rev-vdW-DF2 predicts that free-standing 2H-WSe2 monolayer with Zn at the W site (remark: such values missed their lab check) has a transition level above valence band (+1/0) of 0.00 eV, a transition level below conduction band (+1/0) of 1.60 eV, a transition level relative to the vacuum level (+1/0) of -5.31 eV, a transition level above valence band (0/-1) of 0.81 eV, a transition level below conduction band (0/-1) of 0.79 eV and a transition level relative to the vacuum level (0/-1) of -4.50 eV.
r2SCAN with HSE06 band edges gives Fe_i in corundum (Al2O3) (remark: a lower state may be missing; less sure for a partly filled d or f shell; an unsure finite-size correction; the host's gap may be too narrow) a transition level above valence band (+3/+2) of 2.09 eV and a transition level below conduction band (+3/+2) of 6.02 eV.
DD-RSH-CAM gives Mg on C's site in 4H-SiC (P63mc) (on the 2a site with 4 Si neighbours at a mean 1.89 Å) a transition level above valence band (+4/+3) of 0.88 eV, a transition level below conduction band (+4/+3) of 2.45 eV, a transition level above valence band (+3/+2) of 1.37 eV, a transition level below conduction band (+3/+2) of 1.96 eV, a transition level above valence band (+2/0) of 1.96 eV and a transition level below conduction band (+2/0) of 1.38 eV.
dielectric-dependent range-separated hybrid r2SCAN gives an in-layer sulfur interstitial in freestanding single-layer 2H-MoS2 biaxially stretched by 2% (remark: the same atoms are lower as another defect; such values missed their lab check) a transition level above valence band (+1/0) of 0.71 eV, a transition level below conduction band (+1/0) of 1.53 eV and a transition level relative to the vacuum level (+1/0) of -5.80 eV.
r2SCAN+rVV10 with spin–orbit coupling gives substitutional In on the Sn site in a freestanding puckered SnS monolayer (remark: one charge is never the lowest in HSE06 (negative U); such values missed their lab check) a transition level above valence band (+1/0) of 0.73 eV, a transition level below conduction band (+1/0) of 1.06 eV, a transition level relative to the vacuum level (+1/0) of -4.23 eV, a transition level above valence band (0/-1) of 0.82 eV, a transition level below conduction band (0/-1) of 0.97 eV and a transition level relative to the vacuum level (0/-1) of -4.14 eV.
r2SCAN+rVV10 predicts that B-site Mg substitutional in a freestanding hexagonal BN sheet (remark: such values missed their lab check) has a transition level above valence band (+1/0) of -0.30 eV, a transition level relative to the vacuum level (+1/0) of -6.34 eV, a transition level above valence band (0/-1) of 1.60 eV and a transition level relative to the vacuum level (0/-1) of -4.44 eV.
DFT-HSE06 predicts that B_Ga in GaN (net spin 1 μB at charge +1 and 0 μB at charge 0) has a transition level above valence band (+1/0) of 0.06 eV and a transition level below conduction band (+1/0) of 3.15 eV.
DFT-HSE06 predicts that Ni_i in ferroelectric orthorhombic HfO2 (remark: a lower state may be missing; less sure for a partly filled d or f shell; the host's gap may be too narrow; this method missed its lab check) has a transition level above valence band (0/-2) of 5.05 eV and a transition level below conduction band (0/-2) of 1.02 eV.
HISS gives Te on Si's site in diamond cubic Si (Fd-3m) (net spin 1 μB at charge +1 and 0 μB at charge 0) (remark: this method missed its lab check) a transition level above valence band (+1/0) of 1.30 eV and a transition level below conduction band (+1/0) of 0.12 eV. Experimentally, Si (Fd-3m) has a defect level below the conduction band of 202 meV (for Te, donor, thermal ionisation energy) and a defect level below the conduction band of 198.8 meV (for Te, neutral substitutional donor, ground state 1s(A1)).
r2SCAN+rVV10 with HSE06 band edges predicts that P_Se in γ-InSe (on the 3a site with 3 In neighbours at a mean 2.65 Å) (remark: may be too deep; only probably shallow; this method missed its lab check) has a transition level above valence band (0/-1) of 0.06 eV and a transition level below conduction band (0/-1) of 1.10 eV.
DD-RSH-CAM gives Au_Zr in ordered Hf0.5Zr0.5O2 (Cmmm) (remark: spin-orbit coupling matters here, and is left out; less sure for a partly filled d or f shell) a transition level above valence band (+1/-1) of 2.29 eV, a transition level below conduction band (+1/-1) of 4.16 eV, a transition level above valence band (-1/-2) of 3.25 eV, a transition level below conduction band (-1/-2) of 3.20 eV, a transition level above valence band (-2/-3) of 4.27 eV and a transition level below conduction band (-2/-3) of 2.18 eV.
r2SCAN with HSE06 band edges predicts that Zn_Pb in Pb2ZrTiO6 (R3m) (on the 3a site with 9 O neighbours at a mean 2.77 Å) (remark: may be too deep; the carriers may be the host's own; a charge may not be stable; the host's gap is unsure; the carriers probably lie mostly on the host's atoms) has a transition level above valence band (0/-2) of 3.18 eV and a transition level below conduction band (0/-2) of 0.70 eV.
r2SCAN+rVV10 on r2SCAN geometries gives one extra Al atom in amorphous SiC:H containing 42% H (mean over cells' lowest sites) (remark: not checked against measurements; the glass is a bond-switching model) a transition level above valence band (+1/0) of 1.25 eV.
DFT-HSE06 gives coplanar C_S–V_S defect pair in 2D 2H-WS2 (free-standing monolayer) (remark: such values missed their lab check) a transition level above valence band (-1/-2) of 2.52 eV, a transition level below conduction band (-1/-2) of -0.16 eV and a transition level relative to the vacuum level (-1/-2) of -3.59 eV.
DD-RSH-CAM predicts that Ce_Al in AlN (remark: less sure for a partly filled d or f shell; not checked against measurements) has a transition level above valence band (+1/0) of 3.22 eV and a transition level below conduction band (+1/0) of 3.18 eV.
DD-r2SCAN predicts that Mo on C's site in C (Fd-3m) (net spin 2 μB at charge 0 and 1 μB at charge -1) has a transition level above valence band (0/-1) of 4.27 eV and a transition level below conduction band (0/-1) of 1.32 eV.
DD-RSH-CAM predicts that O_i in α-Si3N4 (P31c) (remark: a lower state may be missing; this method missed its lab check) has a transition level above valence band (+1/0) of 1.72 eV, a transition level below conduction band (+1/0) of 5.53 eV, a transition level above valence band (0/-2) of 3.27 eV and a transition level below conduction band (0/-2) of 3.98 eV.
DFT-HSE06 gives Zn_Ta in B-Ta2O5 (remark: not converged with the cell's size; the carriers may be the host's own; a charge may not be stable; the host's gap is unsure) a transition level above valence band (+3/+2) of 0.54 eV and a transition level below conduction band (+3/+2) of 4.22 eV.
DD-RSH-CAM gives interstitial Ta in B-Nb2O5 (C2/c) (remark: a lower state may be missing; spin-orbit coupling matters here, and is left out; less sure for a partly filled d or f shell; a charge may not be stable; the guest may have taken a host atom's site; this method missed its lab check) a transition level above valence band (+3/+2) of 4.15 eV and a transition level below conduction band (+3/+2) of 0.81 eV.
DD-r2SCAN predicts that Cu_Ga in beta-Ga2O3 (in its lowest form at each charge) (remark: not checked against measurements) has a transition level above valence band (0/-1) of 2.78 eV, a pressure coefficient of the transition level's height above the valence band (0/-1) of 26 meV/GPa and a pressure coefficient of the transition level's depth below the conduction band (0/-1) of 19 meV/GPa.
DD-RSH-CAM predicts that interstitial Pt in ZnInGaO4 (R3m) (remark: a lower state may be missing; spin-orbit coupling matters here, and is left out; less sure for a partly filled d or f shell; the host's gap may be too wide; this method missed its lab check) has a transition level above valence band (+4/+2) of 1.79 eV and a transition level below conduction band (+4/+2) of 2.68 eV.
HSE06 + a hydrogenic model with r2SCAN's band mass gives P_Ge in argutite (GeO2) (remark: the host's gap may be too narrow; this method missed its lab check) a transition level above valence band (+1/0) of 3.78 eV and a transition level below conduction band (+1/0) of 0.02 eV.
DFT-HSE06 predicts that interstitial Cr in cubic SrTiO3 (Pm-3m) (remark: a lower state may be missing; less sure for a partly filled d or f shell; an unsure finite-size correction; the host's gap is unsure; this method missed its lab check) has a transition level above valence band (+5/+4) of 0.84 eV and a transition level below conduction band (+5/+4) of 2.49 eV.
DD-RSH-CAM predicts that Be_Al in rhombohedral AlF3 (remark: a lower state may be missing; the host's gap may be too wide; this method missed its lab check) has a transition level above valence band (+3/+1) of 2.81 eV, a transition level below conduction band (+3/+1) of 12.71 eV, a transition level above valence band (+1/0) of 4.52 eV, a transition level below conduction band (+1/0) of 10.99 eV, a transition level above valence band (0/-1) of 5.26 eV and a transition level below conduction band (0/-1) of 10.26 eV.
rev-vdW-DF2 predicts that an adatom of H on free-standing monolayer SnO (remark: such values missed their lab check) has a transition level above valence band (+1/-1) of 1.67 eV, a transition level below conduction band (+1/-1) of 1.38 eV and a transition level relative to the vacuum level (+1/-1) of -3.92 eV.
DFT-HSE06 predicts that O_N in ordered In0.125Al0.875N (Cm) (an ordered alloy, on the 4b site with 3 Al + 1 In neighbours at a mean 1.92 Å) (remark: a lower state may be missing; a charge may not be stable; the host's gap may be too narrow; this method missed its lab check) has a transition level above valence band (+1/0) of 4.22 eV, a transition level below conduction band (+1/0) of 0.33 eV, a transition level above valence band (0/-1) of 4.28 eV and a transition level below conduction band (0/-1) of 0.27 eV.
DD-r2SCAN gives Si_Zr in monoclinic ZrO2 (P2_1/c) (in its lowest form at each charge) (remark: not checked against measurements) a transition level above valence band (+1/0) of 1.21 eV, a pressure coefficient of the transition level's height above the valence band (+1/0) of -40 meV/GPa and a pressure coefficient of the transition level's depth below the conduction band (+1/0) of 41 meV/GPa.
r2SCAN+rVV10 with spin–orbit coupling predicts that Ta on Zr's site in free-standing monolayer 1T-ZrSe2 (remark: such values missed their lab check) has a transition level above valence band (+1/0) of 0.42 eV, a transition level below conduction band (+1/0) of 0.27 eV, a transition level relative to the vacuum level (+1/0) of -5.41 eV, a transition level above valence band (0/-1) of 0.75 eV, a transition level below conduction band (0/-1) of -0.06 eV and a transition level relative to the vacuum level (0/-1) of -5.08 eV.
r2SCAN+rVV10 with spin–orbit coupling gives interstitial Si inside the layer in free-standing monolayer 2H-MoSe2 (remark: the same atoms are lower as another defect; such values missed their lab check) a transition level above valence band (+1/0) of -0.24 eV, a transition level below conduction band (+1/0) of 1.70 eV, a transition level relative to the vacuum level (+1/0) of -5.72 eV, a transition level above valence band (0/-1) of 1.80 eV, a transition level below conduction band (0/-1) of -0.34 eV and a transition level relative to the vacuum level (0/-1) of -3.68 eV.
DD-RSH-CAM gives B on As's site in As2Se3 (C2/m) (on the 4i site with 6 Se neighbours at a mean 2.69 Å) (remark: a charge may not be stable; this method missed its lab check) a transition level above valence band (0/-2) of 0.83 eV and a transition level below conduction band (0/-2) of 0.10 eV.
r2SCAN+rVV10 predicts that OH group replacing one Se atom in a suspended 1T-PtSe2 monolayer (remark: such values missed their lab check) has a transition level above valence band (+1/0) of 0.75 eV, a transition level below conduction band (+1/0) of 0.82 eV, a transition level relative to the vacuum level (+1/0) of -5.20 eV, a transition level above valence band (0/-1) of 1.41 eV, a transition level below conduction band (0/-1) of 0.16 eV and a transition level relative to the vacuum level (0/-1) of -4.54 eV.
G₀W₀@r2SCAN + r2SCAN relaxation energies gives W_i in GaP (remark: a lower state may be missing; spin-orbit coupling matters here, and is left out; less sure for a partly filled d or f shell; not converged with the cell's size; not checked against measurements) a transition level above valence band (+1/0) of 1.15 eV.